First-principles data

We ran HSE06 ΔSCF on r²SCAN+rVV10 geometries on a surface Ge atom (bonded to H and 2 Si, and to C of the adsorbate; 1.4 Å below the adsorbate-free surface's top heavy atom) beside reacted C2H4 (inserted into a surface Ge-Si bond) on dimer-reconstructed Si0.5Ge0.5(100) bearing OH on Si and H on Ge in all dimers, in an alternating left-right pattern along the row (adsorbate coverage of 0.82 per nm²) (remark: one random arrangement of the alloy; a 3p hole stands in for the 3d one; other products may be lower) and found that its Ge 3d5/2 binding energy (referenced to the vacuum level of the adsorbate-free surface, calibrated to one measured line) is 33.82 eV and its Ge 3d5/2 chemical shift referenced to the substrate's own Ge 3d5/2 line is 0.40 eV.
We ran r²SCAN ΔSCF on r²SCAN+rVV10 geometries on a surface Ge atom (bonded to 3 O of the adsorbate; 2.4 Å above the adsorbate-free surface's top heavy atom) beside reacted RuO4 (split into GeHO3Ru (with GeH from the slab, on Ge) and O (on Ge)) on dimerized Ge(100) (2×1) with a monolayer of H, one on each dimer atom (adsorbate coverage of 0.78 per nm²) (remark: its lab check passed, but had no case like this; a 3p hole stands in for the 3d one; other products may be lower) and found that its Ge 3d5/2 binding energy (referenced to the vacuum level of the adsorbate-free surface, calibrated to one measured line) is 34.55 eV, its Ge 3d5/2 chemical shift referenced to the substrate's own Ge 3d5/2 line is 0.90 eV, its initial-state component of the Ge 3d5/2 binding energy shift with respect to the substrate line is -0.33 eV and its ΔBE_final(Ge 3d5/2) vs. substrate peak is 1.23 eV.
We ran RPBE ΔSCF on r²SCAN+rVV10 geometries on a Ge atom (bonded to 4 Mo of the surface) of reacted GeCl4 (split into Ge (on Mo) and 4 × Cl (on Mo)) on clean Mo(110) (adsorbate coverage of 0.89 per nm²) (remark: its lab check passed, but had no case like this; a 3p hole stands in for the 3d one; other products may be lower) and found that its Ge 3d5/2 binding energy (referenced to the Fermi level, calibrated to one measured line) is 28.03 eV.
When a Ge atom (in GeH3; bonded to 3 H, and to N of the surface) of reacted GeH4 (split into GeH3 (on N) and H (on Al)) on pristine AlN (10-10) facet (adsorbate coverage of 1.08 per nm²) is calculated with HSE06 ΔSCF on r²SCAN+rVV10 geometries (remark: its lab check passed, but had no case like this; a 3p hole stands in for the 3d one; other products may be lower), the Ge 3d5/2 binding energy (referenced to the vacuum level of the adsorbate-free surface, calibrated to one measured line) is 36.16 eV.